First-principles data

## pre-reaction complex for the gas-phase abstraction reaction Al(C<sub>2</sub>H<sub>5</sub>)<sub>3</sub> + O → Al(CH<sub>3</sub>CH)(C<sub>2</sub>H<sub>5</sub>)<sub>2</sub> + OH, triplet
PW6B95-D3(BJ)//ωB97X-D3(BJ) results
remark: not checked against measurements
enthalpy at 298 K relative to the separated reactants: -207.5 kJ/mol

## intermediate of the gas-phase ligand exchange Ni(CH2CHCH2)Cp + Al(C2H5)3 → Ni(C2H5)Cp + Al(CH2CHCH2)(C2H5)2, singlet, with both the old and the new bonds
r2SCAN-D4//ωB97X-D3(BJ) results
remark: not checked against measurements
enthalpy at 298 K relative to the separated reactants: -18.3 kJ/mol

## the reactant complex of the gas-phase ligand exchange Ir(cod)Cp + AlCl3 → Ir(cod)Cl + AlCpCl2, singlet; cod: 1,5-cyclooctadiene
PW6B95-D3(BJ)//ωB97X-D3(BJ) results
remark: not checked against measurements
enthalpy at 298 K relative to the separated reactants: -72.0 kJ/mol

## exit-channel complex of the gas-phase Sn(CH3)4 + AlCl3 → Sn(CH3)3Cl + Al(CH3)Cl2 ligand exchange, singlet
r2SCAN-D4//ωB97X-D3(BJ) results
remark: not checked against measurements
enthalpy at 298 K relative to the separated reactants: -68.8 kJ/mol

## precursor complex for the gas-phase WBr5 + SiCl2 → W(SiBrCl2)Br4 insertion, doublet
r2SCAN-D4//ωB97X-D3(BJ) results
remark: not checked against measurements; strong spin-orbit coupling is left out
enthalpy at 298 K relative to the separated reactants: -54.0 kJ/mol

## intermediate species in the formation of Mo(BCl<sub>2</sub>O)Cl<sub>4</sub> from MoOCl<sub>3</sub> and BCl<sub>3</sub> by gas-phase addition, doublet, with both the old and the new bonds
ωB97M-V//ωB97X-D3(BJ) results
remark: not checked against measurements
enthalpy at 298 K relative to the separated reactants: -11.5 kJ/mol

## intermediate of the gas-phase ligand exchange Sc(Me-amd)3 + BH3 → ScH(Me-amd)2 + BH2N(C(CH3)(NCH3))(CH3), singlet, with both the old and the new bonds; Me-amd: N,N'-dimethylacetamidinate
PBE0-D3(BJ)//ωB97X-D3(BJ) results
remark: not checked against measurements
enthalpy at 298 K relative to the separated reactants: -205.1 kJ/mol

## product complex of the gas-phase silylation NbCp(CO)4 + SiH4 → Nb(SiH3)(CO)4 + CpH, singlet
PW6B95-D3(BJ)//ωB97X-D3(BJ) results
remark: not checked against measurements
enthalpy at 298 K relative to the separated reactants: 101.7 kJ/mol

## intermediate of the gas-phase reaction MoH2Cp2 + Si(CH3)(OSiH3)3 → MoH2(CH3)Cp + Si(OSiH3)3(cyclo[CHCHCHCHCH]), singlet, whose only reacting bonds are the old Mo-C and the new Mo-C; second reactant: a molecular model of a methyl; surface modeled: a low-k organosilicate
r2SCAN-D4//ωB97X-D3(BJ) results
remark: not checked against measurements
enthalpy at 298 K relative to the separated reactants: 170.0 kJ/mol

## gas-phase WH<sub>3</sub>Br<sub>2</sub> + AlH<sub>3</sub> ligand-exchange product complex before dissociation into WH<sub>4</sub>Br and AlH<sub>2</sub>Br, doublet
PW6B95-D3(BJ)//ωB97X-D3(BJ) results
remark: not checked against measurements; strong spin-orbit coupling is left out
enthalpy at 298 K relative to the separated reactants: -194.9 kJ/mol

## pre-reaction complex for the gas-phase abstraction reaction Al(C<sub>2</sub>H<sub>5</sub>)<sub>3</sub> + Cl → Al(CH<sub>3</sub>CH)(C<sub>2</sub>H<sub>5</sub>)<sub>2</sub> + HCl, doublet
r2SCAN-D4//ωB97X-D3(BJ) results
remark: not checked against measurements
enthalpy at 298 K relative to the separated reactants: -265.9 kJ/mol

## pre-reaction complex of the gas-phase oxidative addition Co(CO)<sub>3</sub> + CH<sub>3</sub>OH → CoH(CH<sub>3</sub>O)(CO)<sub>3</sub>, doublet
ωB97M-V//ωB97X-D3(BJ) results
remark: not checked against measurements
enthalpy at 298 K relative to the separated reactants: -34.2 kJ/mol

## an intermediate of the gas-phase ligand exchange TaCl5 + In(CH3)3 → Ta(CH3)Cl4 + In(CH3)2Cl, singlet, with both the old and the new bonds, off the path
ωB97M-V//ωB97X-D3(BJ) results
remark: not checked against measurements
enthalpy at 298 K relative to the separated reactants: -70.1 kJ/mol

## pre-reaction complex for the gas-phase abstraction reaction RhH(PF<sub>3</sub>)<sub>4</sub> + CH<sub>3</sub> → Rh(PF<sub>3</sub>)<sub>4</sub> + CH<sub>4</sub>, doublet
PBE0-D3(BJ)//ωB97X-D3(BJ) results
remark: not checked against measurements
enthalpy at 298 K relative to the separated reactants: -7.4 kJ/mol

## product complex of the gas-phase protolysis Rh(EtCp)(CO)2 + HCl → RhCl(CO)2 + EtCpH, singlet; EtCpH: 1-ethylcyclopentadiene
PBE0-D3(BJ)//ωB97X-D3(BJ) results
remark: not checked against measurements
enthalpy at 298 K relative to the separated reactants: -24.8 kJ/mol

## pre-reactive complex for gas-phase ligand exchange between Hf(CH<sub>3</sub>)<sub>2</sub>I<sub>2</sub> and Al(CH<sub>3</sub>)<sub>3</sub> to form Hf(CH<sub>3</sub>)<sub>3</sub>I and Al(CH<sub>3</sub>)<sub>2</sub>I, singlet
r2SCAN-D4//ωB97X-D3(BJ) results
remark: not checked against measurements
enthalpy at 298 K relative to the separated reactants: -68.3 kJ/mol